DFT results

[PET-OMat-S (machine-learned potential)] Mo2Cu3Ni3 in P-6m2, no. 187 (remark: without LO-TO splitting): top zone-centre optical mode = 255 1/cm
[r²SCAN] Rb2SeCl6 in Fm-3m, no. 225: c44 = 10.66 GPa, Voigt-Reuss-Hill Poisson ratio ν_VRH = 0.261, speed of sound (longitudinal, polycrystalline) = 2.994 km s⁻¹, speed of sound (shear waves, polycrystal) = 1.703 km s⁻¹, Debye temperature from elastic wave velocities = 185.1 K
[MACE-MPA-0 (machine-learned potential)] AgCu2PSe4 in P-42m, no. 111: cell volume per atom = 28.7 Å³ per atom
[HSE] CuIn2BiSe2 in I-4m2, no. 119: ΔHf = -0.34 eV atom⁻¹